Calculated properties

| compound | symmetry | functional | result |
|---|---|---|---|
| Sr2GeS4 | P21/m | r2SCAN+rVV10, averaged at 300 K | ⟨m$_{h}$*⟩ 0.84 m_e |
| Cd5Zr2S4Cl10 | P-3m1 | a calculation of effective masses (r2SCAN on HSE06+D3's structure, without spin-orbit coupling) | ⟨m$_{h}$*⟩ 3.13 m_e; electron density-of-states effective mass 2.26 m_e; m*$_{e}$ along the lightest axis 0.65 m_e; energy separation to the next conduction band at the CBM 0.04 eV; hole density-of-states effective mass 4.78 m_e; hole effective mass in the lightest direction 2.09 m_e |
| SrSiN$_{2}$ | P2$_{1}$/c, no. 14 | r2SCAN, averaged at 300 K | ⟨m$_{h}$*⟩ 1.23 m_e |
| BiCr$_{3}$S$_{6}$ | C2/m, no. 12 | r2SCAN+rVV10, averaged at 300 K | ⟨m$_{h}$*⟩ 0.68 m_e |